Calculated properties

Formula, Space group, Case, Theory, Remark, Result
TlLaSe₂, "R-3m, no. 166", temperature: 300, DFT-HSE06, -, HSE06 κph(300 K) along the crystallographic c axis from the Peierls–Boltzmann equation 0.66 W/m·K
MgCo₂MnO₆, "R3, no. 146", temperature: 300, r²SCAN+U, without scattering by spins, "largest eigenvalue of κ_lat (r2SCAN+U, phonon BTE, T = 300 K) 34.65 W/m·K; r2SCAN+U BTE mean phonon thermal conductivity at room temperature neglecting phonon-isotope scattering 33.41 W/m·K; κL along a at room temperature (BTE, r2SCAN+U) 32.40 W/m·K; κ_lat,b (300 K, BTE, r²SCAN+U) 32.40 W/m·K; κL along c at room temperature (r2SCAN+U, phonon BTE) 34.65 W/m·K"